We ran LDA on ZnSnN2 in P3m1 (remark: without LO-TO splitting) and found that its highest optical phonon frequency at Γ is 633 1/cm.

When ScLuAl2O6 in Pmma is calculated with SevenNet-0 (machine-learned potential) (remark: without LO-TO splitting), the highest optical phonon frequency at Γ is 764 1/cm.

We ran PET-OMat-S (machine-learned potential) on KLaTi2Se6 in P4/mmm (remark: without LO-TO splitting) and found that its highest optical phonon frequency at Γ is 254 1/cm.

We ran EAM (force field) on Co3PdPt2 in P3m1 (remark: without LO-TO splitting) and found that its highest optical phonon frequency at Γ is 279 1/cm.

We ran PET-MAD-S 1.6 (machine-learned potential) on ZrHfO4 in P2/c (remark: without LO-TO splitting) and found that its highest optical phonon frequency at Γ is 783 1/cm.

We ran PBEsol on AlBN2 in Cm (-0.8% biaxial strain in the (100) plane) (remark: without LO-TO splitting) and found that its highest optical phonon frequency at Γ is 1141 1/cm.

When defect chalcopyrite HgAl2Se4 in I-4 is calculated with PBEsol (remark: without LO-TO splitting), the highest optical phonon frequency at Γ is 372 1/cm.

When In3PSb2 in I-4m2 (+1.5% biaxial strain in the (001) plane) is calculated with PET-MAD-S 1.6 (machine-learned potential) (remark: without LO-TO splitting), the highest optical phonon frequency at Γ is 268 1/cm.

We ran SevenNet-l3i5 (machine-learned potential) on Nb4AsP3 in Pmm2 (remark: without LO-TO splitting) and found that its highest optical phonon frequency at Γ is 332 1/cm.

We ran PET-OMAD-S (machine-learned potential) on SnSiC2 in R3m (+2.4% biaxial strain in the (0001) plane) (remark: without LO-TO splitting) and found that its highest optical phonon frequency at Γ is 772 1/cm.

We ran PBEsol on anatase-type ZrO2 (-3% biaxial strain in the (110) plane) (remark: without LO-TO splitting) and found that its highest optical phonon frequency at Γ is 629 1/cm. In the lab, unstrained ZrO2 (monoclinic, P21/c) shows a highest zone-centre phonon of 757 cm⁻¹ (highest Raman-active mode, Raman spectroscopy).

We ran PBEsol on MgCdZnO3 in P3m1 (+2% biaxial strain in the (11-20) plane, other dimensions held) (remark: without LO-TO splitting) and found that its highest optical phonon frequency at Γ is 500 1/cm.